Computed values

crystal & space group & system & method & result \\
\hline
Sr2CdUO6 & P21/c, no. 14 & - & r2SCAN & E_f -2.97 eV per atom \\
FeIr5 & Amm2, no. 38 & - & r2SCAN & saturation magnetisation μ_0M_s 0.43 T; spin polarization at EF 10 % \\
Y3ZnGa3 & C2/m, no. 12 & - & r2SCAN & second-order elastic constant C46 3.1 GPa \\
BaPdSn4 & Cmcm, no. 63 & - & r2SCAN & Ba-5d N(EF) per eV per Ba atom 0.32; Pd-4d N(EF) per eV per Pd atom 0.22; Sn-5s N(EF) per eV per Sn atom 0.088; Sn-5p N(EF) per eV per Sn atom 0.45 \\
ScAu2Zn2 & I4/mmm, no. 139 & - & r2SCAN & Sc-3d N(EF) per eV per Sc atom 0.69; Au-5d N(EF) per eV per Au atom 0.052; Zn-3d N(EF) per eV per Zn atom 0.005 \\
C10H10ClNO3 & P21, no. 4 & - & r2SCAN + spin-orbit coupling & valence-band spin splitting Δv 0.00 meV; conduction-band spin splitting 1 meV \\
Rh6Zn2B & Fm-3m & - & r2SCAN & absorptive part of the interband relative permittivity at 3 eV 12; absorptive part of the interband relative permittivity at 5 eV 4.1 \\
Ca2Rh5Ga4 & Fmmm, no. 69 & - & r2SCAN & abs(CQ) for Ga 42.7 MHz; highest Ga NQR frequency 23.1 MHz \\
Pt5SiSb & P4/mmm & 121Sb Mössbauer spectrum & r2SCAN & isomer shift (IS) at the Sb site relative to InSb 0.54 mm/s; e²qQ for Sb -3.36 mm/s; EFG tensor eigenvalue Vzz for Sb 7.67 ×10²¹ V/m²; (Vxx − Vyy)/Vzz at the Sb site 0.00 \\
TiPd2Cu & P4/mmm, no. 123 & - & r2SCAN & unscreened Drude plasma frequency ħω_p 4.13 eV; smallest eigenvalue of the unscreened plasma frequency tensor 3.63 eV; lowest plasmon frequency 10.14 eV; solar-weighted absorptance of an optically thick sample 45 %; T_lum (film thickness 10 nm) 19 %; hyperbolic spectral bandwidth Δ(ħω) 0.00 eV \\
Sr3CdF8 & I4/mmm & - & r2SCAN shifted to the HSE06 gap & refractive index in the long-wavelength limit 1.49; electronic contribution to the dielectric constant 2.22; refractive index at 589 nm 1.50; Δn (long-wavelength limit) 0.000; birefringence (λ = 589 nm) 0.000; reciprocal dispersive power 92 \\
C4O8N8Cl4 & P21/c, no. 14 & - & r2SCAN+rVV10 & electron effective mass at 5° from the normal to the bc plane 47 m0 \\
Ba6PdAs2N & P21/c, no. 14 & - & r2SCAN+rVV10 & E_f -0.93 eV per atom \\
SrCuScSeS2 & Cmcm & - & r2SCAN & occupation n_3d per Cu atom 9.7; normalized first moment of the occupied Cu 3d projected density of states about the VBM -2.26 eV; occupation n_3d per Sc atom 1.7; occupation n_4p per Se atom 5.0; normalized first moment of the occupied Se 4p projected density of states about the VBM -3.30 eV; occupation n_3p per S atom 5.0 \\
Ba2Y2Ge4O13 & C2/c, no. 15 & - & r2SCAN & occupation n_5p per Ba atom 5.9; normalized first moment of the occupied Ba 5p projected density of states about the VBM -10.04 eV; occupation n_4d per Y atom 1.1; normalized first moment of the occupied Y 4d projected density of states about the VBM -2.37 eV; occupation n_4s per Ge atom 0.5; normalized first moment of the occupied Ge 4s projected density of states about the VBM -6.63 eV \\
RbPuO3(SeO3) & P1 & - & r2SCAN+U & saturation magnetisation μ_0M_s 0.066 T \\